compound & symmetry & case & functional & change in total magnetic moment of the cell on adding one Si atom [μB] \\
\hline
Ba6La2Fe4O15 & Cc & interstitial Si & r²SCAN+U & 0.00 \\